According to PET-OMAD-S (machine-learned potential), N₃V₂W [P6̄2c, no. 190] has a bulk modulus K of 335 GPa.